First-principles data

Task: estimate the r2SCAN+U result for the (110) facet of CuVO<sub>3</sub> (copper vanadium oxide) (No. 15).
Answer: E<sub>ads</sub>(H<sub>2</sub>O) on a metal or metalloid ion -0.49 eV, E<sub>ads</sub>(CO) on a metal or metalloid ion -1.20 eV and ΔΔE_ads(CO − H<sub>2</sub>O) at a metal/metalloid ion site -0.72 eV

Task: estimate the r2SCAN+U result for the (10-10) facet of Ra<sub>2</sub>CePtO<sub>6</sub> (radium cerium platinum oxide) (No. 194) (remark: with the H2O split).
Answer: E<sub>ads</sub>(H<sub>2</sub>O) on a metal or metalloid ion -1.67 eV and ΔΔE_ads(CO − H<sub>2</sub>O) at a metal/metalloid ion site 0.12 eV